Q: What does rev-vdW-DF2 give for CH₃C(CH₂)NCCH₃ adspecies on the Al termination of CuAl₂(001) (theta phase) (remark: this method missed its lab check)?
A: The energy of formation from CH₄(g), NH₃(g) and H₂(g) is 3.96 eV.

Q: What does HSE06 give for an O vacancy in amorphous Ga-Zn oxide (Ga:Zn = 2:1) (168-atom sample no. 2) (remark: a learned potential made the glass; not checked against measurements; the RPA puts such levels lower in energy)?
A: The (+2/0) charge transition level below the conduction band minimum, between the most stable site of each charge state is 0.29 eV.

Task: estimate the rev-vdW-DF2 result for the reaction Al(N(CH3)2)2(CH3)* → Al(N(CH3)2)2* + CH3* on Al-terminated γ-TiAl(110) (remark: this method missed its lab check; the saddle has no imaginary mode on a rigid slab).
Answer: activation barrier relative to the adsorbed reactant 0.74 eV and transition-state level on the energy profile, with the gas-phase reactant as zero -1.91 eV

Task: estimate the PBEsol result for interstitial N at the (011) TB in C54-type TiSi₂ (one solute atom per 1.13 nm², with a the shortest axis and c the longest) (remark: not checked against measurements).
Answer: most negative segregation energy from an interstitial site in bulk TiSi₂ (negative if segregation is favoured) -0.29 eV

Q: What does DD-PBE0 on r2SCAN geometries give for an interstitial Ge atom in fluorinated silicate glass (SiOF) containing 7% F (mean over cells' lowest sites) (remark: not checked against measurements; the glass is a bond-switching model)?
A: The (2+/+) defect level above the top of the valence band is 4.77 eV and the (+/0) defect level above the top of the valence band is 6.30 eV.

Q: What does r2SCAN+rVV10 on rev-vdW-DF2 geometries give for an ordered monolayer of C6H6O (R-OH → RO* + H*, R = phenyl, H* on a surface anion) on bare α-Al₂O₃(0001) slab (5.11 molecules per nm², 2 per cell) (remark: this kind of calculation missed its lab check; such changes were mostly too negative)?
A: The surface-dipole contribution to the work function change on coating (vacuum-level step, no band bending) is 1.66 eV.

Q: What does PBEsol give for cubic CaF₂ [Fm-3m, no. 225] (fluorite-type structure, in tension along [100], other stresses relaxed) (remark: past the first instability in r2SCAN)?
A: The Cauchy stress at 27.5% tensile strain is 31.6 GPa, the Cauchy stress at 30% tensile strain is 33.4 GPa, the Cauchy stress at 32.5% tensile strain is 34.9 GPa, the Cauchy stress at 35% tensile strain is 36.2 GPa, the Cauchy stress at 37.5% tensile strain is 37.4 GPa and the Cauchy stress at 40% tensile strain is 38.3 GPa.

Q: What does LAK on r2SCAN geometries give for a Zn atom (bonded to 3 O; to 4 O without the defect; 2.54 Å from the defect) at an O vacancy (charge +2; the missing O was bonded to 4 Zn; nearest metals Zn at 2.4 Å, Zn at 2.5 Å, Zn at 2.5 Å, Zn at 2.7 Å and Zn at 3.6 Å) in Ga-Zn-O in the amorphous phase (Ga:Zn at. ratio 1:5) (remark: such values missed their lab check; a learned potential made the glass)?
A: The ⁶⁷Zn quadrupolar coupling constant C_Q is 57.2 MHz.

Q: What does r2SCAN+rVV10//rev-vdW-DF2 give for the reaction Ir(acac)(CO)2(g) + 3 H2O(g) → Ir(s) + 7 CO(g) + 13/2 H2(g) (acac: acetylacetonate) (remark: this method missed its lab check, putting depositions too far uphill)?
A: The electronic energy change of the reaction, ΔE is 10.49 eV, the ΔG at 200 °C with each gas at 1 bar is 2.66 eV, the ΔG at 300 °C with each gas at 1 bar is 1.37 eV and the ΔG at 400 °C with each gas at 1 bar is 0.07 eV.

Task: estimate the HSE06-D3(BJ) on r2SCAN+rVV10 geometries result for an antiparallel bilayer of WS2 on MoS2 in AbA AcA stacking (sites lettered from the bottom, anions in capitals, strained to a common lattice) (remark: not checked against measurements).
Answer: dipole potential step (upper vacuum relative to lower vacuum) 8.6 mV

Task: estimate the RPBE result for N interstitial migration in hexagonal close-packed Ru (path: the lowest for long-range travel along one line) (remark: a rival form or path lies close; the same calculation in PBEsol missed its lab check).
Answer: lowest eigenvalue of the saddle-point elastic dipole tensor relative to the orientation-averaged ground state (positive for lattice expansion) -6.3 eV, middle eigenvalue of ΔP = P_saddle − ⟨P_ground state⟩, with ⟨ ⟩ the average over orientations (positive for lattice expansion) 9.1 eV and maximum eigenvalue of the elastic dipole difference P_saddle − ⟨Pgs⟩, with ⟨ ⟩ the average over orientations (positive = expansive) 9.1 eV

Task: estimate the r2SCAN+rVV10 result for NH₂ on Mo(110) bearing a (2×1) half layer of O at threefold sites (coverage 0.89 per nm², intact).
Answer: length of the shortest adsorbate-to-surface N-Mo bond 2.17 Å and largest change in nitrogen-hydrogen bond length on adsorption -0.008 Å

Q: What does r2SCAN-D4/SMD//B3LYP-D4 give for rupture of the Si–O linkage of Si(OH)F₂-OSiH₃ (a molecular model of SiO₂) on attack by HF together with H₃PO₄ in water (3 further explicit waters, etchant at 1 mol/L, its parts already together, associative path) (remark: this method missed its lab check; the change with temperature is unreliable)?
A: The log10 of the Eyring rate constant per bond (s⁻¹) at 80 °C and 1 M preassociated etchant is 5.8 and the log10 of the Eyring rate constant per bond (s⁻¹) at 160 °C and 1 M preassociated etchant is 5.2.

Task: estimate the r2SCAN ΔSCF on HSE06 geometries result for a Zn atom (bonded to 5 O at 1.96 to 2.17 Å; 4.5 Å into the amorphous InGaZnO4 from the interface) in a stack of amorphous HfO₂/amorphous InGaZnO₄ heterostructure (remark: atoms' shifts narrowly missed their lab check; one small model of the interface).
Answer: Zn 2p XPS peak shift towards higher binding energy from the average position inside the amorphous InGaZnO₄ -0.48 eV

Task: estimate the r2SCAN+rVV10 result for a surface O atom (bonded to 3 Ti; 0.1 Å below the surface's top heavy atom; one of 8 alike) of O-terminated TiN(111) (1 ML of O on the sites of the next N layer, with H on one third of the O atoms) (remark: an idealized termination).
Answer: O-Ti bond distance 1.97 Å

Q: What does DD-PBE0 on r2SCAN+rVV10 geometries give for the 8-formula-unit CaTiO₃ perovskite supercell with 6 Sn substituted for Ti (one quasi-random cell, stress-free, space group P21) (remark: not checked against measurements)?
A: The calculated bandgap energy is 5.16 eV.

Q: What does HSE06-D3(BJ)//r2SCAN+rVV10 give for the reaction O-H* + GaEt3 → O-GaEt2* + C2H6 (first ligand exchange) on hydroxylated rutile SnO2(110), with 4.7 terminal OH and 4.7 bridging OH per nm² (1.29 nm² cell) (remark: not checked against measurements; other bonds change too; sensitive to the slab's thickness)?
A: The overall reaction energy, from separated reactants to separated products is -2.21 eV, the energy of the adsorbed products relative to the separated reactants, before desorption is -2.47 eV and the ΔE_des of the gaseous product is 0.26 eV.

Q: What does PBEsol + Boltzmann transport with a constant relaxation time give for BaNi2P4 [Immm] (r2SCAN structure, axes a < b < c) (remark: the same calculation in r2SCAN missed its lab check on Hall coefficients for a constant mean free path)?
A: The ordinary RH at 295 K (H ∥ a, low-field limit, negative if electron-like) is 2.31 ×10⁻¹⁰ m³/C, the ordinary Hall effect (OHE) coefficient in a weak b-axis magnetic field at 295 K (negative for electrons) is 6.01 ×10⁻¹⁰ m³/C, the weak-field ordinary Hall constant at 295 K for a c-axis field (positive if hole-like) is 1.30 ×10⁻¹⁰ m³/C and the orientation-averaged normal Hall coefficient at 295 K (low field, negative for n-type conduction) is 3.21 ×10⁻¹⁰ m³/C.

Q: What does a collision-limit estimate on PBE0-D3(BJ) give for the gas-phase reaction AlH2(SMe) → AlH2 + SMe (remark: not checked against measurements)?
A: The log10 of an upper bound on the high-pressure rate constant in s⁻¹ at 200 °C is -22.7, the log10 of an upper bound on the high-pressure rate constant in s⁻¹ at 300 °C is -15.7 and the log10 of an upper bound on the high-pressure rate constant in s⁻¹ at 400 °C is -10.7.

Q: What does LAK give for Mo on Hf's site in a stack of monoclinic HfO2(010) between Mo(110) electrodes (2.2 Å from the electrode's outer plane at interface 1, at a site bonded to 1 Mo + 5 O, 9.4×10¹³ per cm²) (remark: one site in one model; includes a wider rearrangement of the stack; not checked against measurements)?
A: The formation energy at the electrode's Fermi level (against bcc Mo and hcp Hf) is 3.39 eV.

Q: What does r2SCAN + T-matrix and Boltzmann transport give for C on O's site in monoclinic HfO2 [P21/c] (threefold O site, charge -2, no free-carrier scattering, averaged over directions) (remark: this method missed its lab check on dopants that give free carriers; the defect's scattering is probably a little low; the host's anharmonic force constants fit less well than usual)?
A: The defect concentration giving ΔκL/κL,0 = −10% at room temperature is 5.9e+19 per cm³.

Q: What does ωB97M-V//r2SCAN+rVV10 give for the reaction Ni* + 2 Cl* + NH3(g) → Ni vacancy + NiCl2(NH3)(g) at a top Ni atom (originally bonded to 5 Cl) on NiCl2(10-14) (1.44 nm² cell) (remark: not checked against measurements)?
A: The overall reaction energy per removed atom is 2.18 eV.

Task: estimate the CCSD(T)//ωB97X-D3(BJ) result for Lu⁺ production in the gas phase through e⁻ + LuS → Lu⁺ + S + 2e⁻ (remark: not checked against measurements).
Answer: thermochemical reaction threshold ΔE(0 K) 10.25 eV

Task: estimate the rev-vdW-DF2 result for a bilayer of WSSe (S-W-Se from the bottom) on MoSSe (Se-Mo-S from the bottom) in AbA AbA stacking (sites lettered from the bottom, anions in capitals, strained to a common lattice) (remark: not checked against measurements; sensitive to the choice of valence shells).
Answer: relative energy with respect to AbA BcB stacking 76.13 meV per unit cell and van der Waals gap (distance between facing atomic planes) 3.622 Å

Task: estimate the rev-vdW-DF2 result for the band of the Ge-H stretch of GeH bonded to three Si (one mode per cell) at the reacting site before the step Cl* + H* → HCl(g) (at neighbouring atoms of two dimers in one row (Ge-Cl and Ge-H)) on (2×1)-reconstructed Si(001) with all other surface sites left bare (2.4 nm² cell).
Answer: average length of the stretching bonds 1.546 Å

Task: estimate the PBE0-D3(BJ)//ωB97X-D3(BJ) result for the process RhF₃(g) + e⁻ → RhF₂(g) + F⁺(g) + 2e⁻ (remark: not checked against measurements).
Answer: thermochemical reaction threshold ΔE(0 K) 19.95 eV

Task: estimate the HISS result for interstitial H in amorphous In-Ga oxide (In:Ga = 1:5) (180-atom sample no. 5, Fermi level at the conduction band minimum, against ½H2) (remark: a learned potential made the glass; not checked against measurements; includes a lasting rearrangement of the glass).
Answer: defect formation energy at the lowest-energy site (q = -1, OH beside two trapped electrons) -0.05 eV

Task: estimate the rev-vdW-DF2//r2SCAN+rVV10 result for a reorganized amorphous Si₃N₄ surface with NH₂ and NH terminations after HCl adsorption to a coverage of 0.9 nm⁻² (1.16 nm² cell) (remark: a rebuilt layer, which a real surface needn't reach; one patch of a glass that a learned potential made).
Answer: change in the vacuum level from the unmodified surface, with potentials aligned deep in the slab -0.03 eV

Task: estimate the PBEsol result for pseudomorphic Mo/ZrN(100) with a clean substrate surface (remark: the same calculation in r2SCAN+rVV10 missed its lab check on wetting).
Answer: differential formation energy per atom of monolayer 1, unstrained bulk metal reference (wetting if negative) 2.17 eV, ΔE per atom for adding monolayer 2 from unstrained bulk metal -0.95 eV, ΔE per atom for adding monolayer 3 from unstrained bulk metal 0.42 eV, change in surface free energy from the first ML at 0 K, with the metal chemical potential set to the bulk metal 3.32 J m-2 and adsorption energy per atom of the first monolayer, free-atom reference (positive = exothermic) 4.95 eV

Task: estimate the LAK result for hexagonal CaNi₄B [P6/mmm, no. 191] (r2SCAN structure).
Answer: mean Fermi velocity vF 3.16 ×10⁵ m/s

Q: What does ωB97X-D3(BJ) give for gas-phase silyl group transfer between GeCl₄ and Si₂H₆ producing GeCl₃SiH₃ and SiH₃Cl?
A: The length of the newly formed Ge–Si bond in the first product is 2.36 Å, the Ge-Si Mayer BO (bond formed, product 1) is 0.87, the partial atomic charge (Hirshfeld) on Ge in product 1 is 0.32 e, the length of the newly formed Si–Cl bond in the second product is 2.05 Å, the Mayer bond order of the second product's new silicon–chlorine bond is 1.13 and the q(Si) (Hirshfeld, second product) is 0.34 e.

Q: What does r2SCAN give for an O atom (bonded to 3 Ga at 1.85 to 1.97 Å) (the higher in coupling of 2 such) in amorphous Ga-Zn oxide (Ga:Zn = 5:1) (defect-free, quenched sample 2) (remark: such values missed their lab check; a learned potential made the glass)?
A: The oxygen-17 quadrupolar coupling C_Q is 6.02 MHz and the asymmetry parameter η of the electric field gradient tensor is 0.44.